1. amorphous In-Ga-Zn oxide (In:Ga:Zn = 1:3:2), H atom (neighbours Zn at 1.62 Å (which has 3 O), Ga at 1.84 Å (3 O); nearest O at 2.48 and 2.67 Å) at an O vacancy holding one H (charge -1; as H on metal; the missing O was bonded to 2 Ga and 1 Zn; nearest metals Ga at 1.5 Å, Ga at 1.7 Å, Zn at 2.3 Å, Ga at 3.2 Å and Ga at 3.3 Å): HSE06 on r2SCAN geometries (remark: such values missed their lab check, which had only other elements; a learned potential made the glass; metals trap two of the electrons, and in HSE06 such forms are almost never as stable as charge +1) ²H quadrupole coupling constant C_Q 0.072 MHz, electric field gradient asymmetry parameter 0.23
2. polar Pca2₁ orthorhombic Hf₀.₅Zr₀.₅O₂, (011) layer under equibiaxial strain of +3%, one Hf₁₆Zr₁₆O₆₄ special quasi-random cell, domain-wall-free switching with interchange of spacer and polar sublayers: r²SCAN (remark: not checked against measurements) polarization switching barrier 23.2 meV per formula unit, spontaneous polarisation along c, taken as half the switched charge 40.6 μC/cm2
3. amorphous phase of In-Ga-Zn-O with 1:4:1 cation stoichiometry, O atom (neighbours Ga at 1.87 Å (which has 5 O), Ga at 1.92 Å (5 O), In at 2.10 Å (5 O)), quenched, defect-free, sample ID 8, 1 eV broadening applied, energy calibrant: measured ZnO peak: r2SCAN with half a core hole (remark: not checked against measurements; a learned potential made the glass) oxygen K-edge photoabsorption cross section at peak 1 of 2 1.04 Mb, oxygen K-edge photoabsorption cross section at peak 2 of 2 1.26 Mb
4. alpha-quartz GeO₂ in P3₁21, Ge-site Mg, M_tot = 1 μ_B at q = -1, M_tot = 0 μ_B at q = -2: HSE06 (remark: such values missed their lab check) free-to-bound emission linewidth at 0 K (electron capture in charge state -1) 0.53 eV, PL FWHM (0 K, hole capture, initial charge -2) 0.41 eV